When ZrIrPtNi in Pmmm is calculated with r2SCAN meta-GGA, the spin polarisation of the electronic states near the Fermi level is -59.21 % and the largest single-site spin moment (m_max) is 0.517 Bohr magnetons.
When Sr2HfTe4 in Pbam is calculated with r2SCAN meta-GGA, the ΔEf is -1.51 eV atom⁻¹.